Calculated properties

| crystal | space group | method | result |
|---|---|---|---|
| cubic CuInNiPt | F-43m, cubic | r2SCAN | unscreened intraband plasma energy 6.28 eV; lowest volume plasmon energy E_p 13.02 eV; −Re(ε)/Im(ε) at a wavelength of 633 nm 0.32; solar absorptance of an opaque sample 36 %; luminous transmittance T_lum for a 10 nm thin film 29 %; avg. Im ε_inter for λ from 800 to 2500 nm 17 |
| monoclinic AgBr5NaPu | C2/c, monoclinic | r²SCAN+U | E above hull 42 meV/atom; mass per unit volume 4.72 g/cm3 |
| hexagonal Pd6Sn4Sr | P-6m2, hexagonal | r2SCAN | bulk modulus 114 GPa |
| TiTaNbRh | F-43m | r2SCAN | formation enthalpy -0.35 eV/atom |